crystal; space group; method; result
CsGe2Br5; P1; r2SCAN+rVV10; formation enthalpy -0.97 eV atom⁻¹
Ca2Cl2O2; C2/m; r2SCAN+rVV10; "crystallographic density Dx 2.59 g/cm3; signed distance to the hull of all other phases (positive above) 64 meV atom⁻¹; cohesion energy 4.60 eV atom⁻¹"
La3Pd4Y5; P4/mmm; r2SCAN; "largest local moment 0.23 Bohr magnetons; saturation magnetic polarisation Js 0.00 T; Fermi-level spin polarization magnitude 0.00 %; energy gain of the FM state over the most stable alternative spin configuration -32 meV per magnetic atom"
Nb2O9V4; P3c1; r2SCAN+U; calculated Eg (direct) 0.74 eV